Computed values

DFT-r2SCAN run on Sc₅Ge₂Bi [I4/mcm, tetragonal] finished: shear modulus μ = 46.3 GPa, Young's modulus (Y) = 116 GPa, Poisson ratio (ν) = 0.25, D_calc = 5.53 g/cm^3, bulk modulus = 76.5 GPa, universal anisotropic index = 0.47
DFT-r2SCAN run on La2NiGa3 [Cm] finished: real part ε_1 of the complex permittivity for 633 nm light = 4.2, imaginary part of the dielectric function at 633 nm = 23
r2SCAN+rVV10 run on KAgMgBr4 [P21/m] finished: energy above the ground-state hull = 77 meV atom⁻¹, cohesive energy (E_coh) = 3.05 eV per atom, D_calc = 3.92 g/cm^3
r2SCAN+rVV10 run on InTe₅ [Cm, monoclinic] finished: interband contribution to ε_2 at 3 eV = 5.9, interband contribution to ε_2 at 5 eV = 3.2
r2SCAN+rVV10 run on YAgNpS₄ [Imma, orthorhombic] finished: S 3p orbital occupancy per atom = 4.6, VBM-referenced center of mass of the occupied S 3p partial DOS = -2.30 eV
DFT-r2SCAN run on Rh₂InSn₂ [Pmmn, orthorhombic] finished: interband ε_2 averaged over 800–2500 nm = 31
r2SCAN+U run on CoB2S4O16 [P21/c] finished: nearest-neighbour S–O distance = 1.42 Å, nearest-neighbour B–O distance = 1.45 Å, nearest-neighbour Co–O distance = 2.04 Å
DFT-r2SCAN run on MgCoSn [P4/nmm] finished: magnetization M = 0.00 μB per atom
DFT-HSE06 run on In3PS3 [Pmn21] finished: computed minimum direct energy gap = 1.78 eV, computed electronic band gap E_g with SOC included = 1.78 eV
DFT-r2SCAN run on CaPd4Bi2 [P42/mnm] finished: bare plasma frequency ω_pl = 3.31 eV, square root of the mean-square Fermi velocity = 4.98 ×10⁵ m/s, bulk resistivity × electron mean free path = 23.9 ×10⁻¹⁶ Ω m², minimum plasma frequency = 2.67 eV, ħω_p (max) = 4.32 eV, ρλ product along the best axis = 15.2 ×10⁻¹⁶ Ω m²
r2SCAN shifted to the HSE06 gap run on LiZrO(PO₄) [C2/c, monoclinic] finished: refractive index n (λ → ∞) = 1.72, electronic part of the relative permittivity (ε_el) = 2.98, 589 nm refractive index = 1.75, static electronic birefringence = 0.135, optical anisotropy Δn (589 nm) = 0.147, Abbe number V_d = 48
DFT-r2SCAN run on TmMnGe [P6̄2m, hexagonal] finished: ⟨V_Bader⟩(Tm) = 16.0 Å^3, ⟨V_Bader⟩(Mn) = 16.1 Å^3, ⟨V_Bader⟩(Ge) = 25.1 Å^3
DFT-r2SCAN run on Ti2AlSb3 [P-4m2] finished: interband ε_2 averaged over 800–2500 nm = 19
DFT-r2SCAN run on Sc₆Ru₇Al₁₆ [Fm3̄m, cubic] finished: shear modulus μ = 76.4 GPa, Young's modulus (Y) = 194 GPa, Poisson ratio (ν) = 0.27, D_calc = 5.01 g/cm^3, bulk modulus = 140 GPa, universal anisotropic index = 0.46
DFT-r2SCAN run on SrRh₃Ge₂ [P6/mmm, hexagonal] finished: 400–700 nm absorption cross section per volume of a sphere in water in the small-particle limit = 22 μm²/μm³, 700–1350 nm absorption cross section per volume of a sphere in water in the small-particle limit = 4.2 μm²/μm³
DFT-r2SCAN run on CaNiAl3 [P21/m] finished: interband contribution to ε_2 at 3 eV = 14, interband contribution to ε_2 at 5 eV = 6.0